With transition-state theory on r2SCAN+rVV10, we obtain for the reaction Si-CH3 + H2O → Si-OH + CH4 of one molecule with one Si-CH3 bond in organosilicate glass (SiCOH) with CH3/Si = 1/3 (Si30C10O55H30 model) (at one 1.83 Å bond picked as typical, with the attacked Si bonded to O at 1.61, O at 1.63, O at 1.65 and C at 1.83 Å, and the leaving C to 3 H and 1 Si at angles of 110°, 111° and 112° to the bond) (remark: not checked against measurements; the glass is a bond-switching model; no tunnelling or back reaction) a log10(A/s⁻¹) at 25 °C (ZPE term included in A) of 12.8, a base-10 logarithm of the unimolecular rate constant in s⁻¹ for reaction of the pre-reactive complex at 400 °C of -4.3, a log10 of the reaction rate per bond in s⁻¹ at 400 °C, in equilibrium with the gas at 1 bar of -7.5, a log10(A/s⁻¹) at 400 °C (ZPE term included in A) of 11.7, a base-10 logarithm of the unimolecular rate constant in s⁻¹ for reaction of the pre-reactive complex at 900 °C of 2.1 and a log10 of the reaction rate per bond in s⁻¹ at 900 °C, in equilibrium with the gas at 1 bar of -2.0.
Calculations on HCl-adsorbed slab of hydroxylated β-Ga2O3(010) with 5.8 terminal OH and 5.8 bridging OH per nm² (molecularly adsorbed at 0.73 per nm²) with r2SCAN+rVV10 (remark: at best metastable, as a reacted form is lower in r2SCAN+rVV10) yield a deformation energy of the substrate of 0.12 eV, an adsorbate distortion energy of 0.19 eV, an interaction energy (E_int) of the distorted fragments, adsorbate and surface of -0.85 eV, a nonlocal vdW term of the adsorption energy of -0.10 eV, a zero-point energy change upon adsorption (ΔZPE) of 0.04 eV and a highest harmonic wavenumber of the adsorbate of 1549 cm⁻¹.